DFT results

Q: What does Boltzmann equation in r²SCAN+rVV10 give for InK₂RbAs₂ (space group Pbcm)?
A: The share of the lattice thermal conductivity that is tunnelling between modes in r2SCAN with dispersion forces at 300 K is 20 %, the ratio of the best direction's lattice thermal conductivity to the worst's at 300 K by the Boltzmann equation in r2SCAN is 1.58, the lattice thermal conductivity in its worst direction at 300 K by the Boltzmann equation in r2SCAN is 0.65 W/(m K), the mean width of the phonons, as a share of their frequency, in r2SCAN with dispersion forces at 300 K is 3.4 % and the mean lattice thermal conductivity at 300 K by the Boltzmann equation in r2SCAN is 0.82 W/(m K).

Q: What does Boltzmann equation in r²SCAN+rVV10 give for Ga₁₁Cd₃Ag₃Te₂₀ (space group R3)?
A: The share of the lattice thermal conductivity that is tunnelling between modes in r2SCAN with dispersion forces at 300 K is 19 %, the ratio of the best direction's lattice thermal conductivity to the worst's at 300 K by the Boltzmann equation in r2SCAN is 1.10, the lattice thermal conductivity in its worst direction at 300 K by the Boltzmann equation in r2SCAN is 0.57 W/(m K), the mean width of the phonons, as a share of their frequency, in r2SCAN with dispersion forces at 300 K is 2.9 % and the mean lattice thermal conductivity at 300 K by the Boltzmann equation in r2SCAN is 0.58 W/(m K).

Q: What does Boltzmann equation in r²SCAN+rVV10 give for In₂₇Rb₈Sb₁₉ (space group R3m)?
A: The share of the lattice thermal conductivity that is tunnelling between modes in r2SCAN with dispersion forces at 300 K is 27 %, the ratio of the best direction's lattice thermal conductivity to the worst's at 300 K by the Boltzmann equation in r2SCAN is 1.07, the lattice thermal conductivity in its worst direction at 300 K by the Boltzmann equation in r2SCAN is 0.64 W/(m K), the mean width of the phonons, as a share of their frequency, in r2SCAN with dispersion forces at 300 K is 3.0 % and the mean lattice thermal conductivity at 300 K by the Boltzmann equation in r2SCAN is 0.66 W/(m K).